{"compound": "3-atom Sn cluster on the bare, p(2×2)-reconstructed Ge(100) surface with buckled dimers", "system": "minimum-energy configuration found, non-reacted with the surface", "method": "rev-vdW-DF2", "remark": "the same calculation in r2SCAN+rVV10 missed its lab check; the program warned about an electronic state; the flat form isn't level", "cohesive energy per atom of the adsorbed cluster, including its bonding to the surface, vs. free atoms (positive = bound) [eV]": 3.41}